Calculated properties

C18H14ClNO2 (P2_1) by r²SCAN+rVV10 shifted to the HSE06 gap → refractive index at 589 nm for light polarized at 41° to a 1.80, refractive index at 589 nm for light polarized along b 1.83, refractive index at 37° from [001] at a wavelength of 589 nm 1.99